First-principles data

| Crystal | Space group | Theory | CIELAB lightness | Color coordinate a* | b* (CIELAB color) | Colour coordinate C* (CIELAB) |
|---|---|---|---|---|---|---|
| rhombohedral Li2BaZn2Si2 | R-3m, #166 | r²SCAN | 65 | 3 | -6 | 7 |
| Nb2CuIn | P4/mmm | r²SCAN | 76 | 2 | -4 | 5 |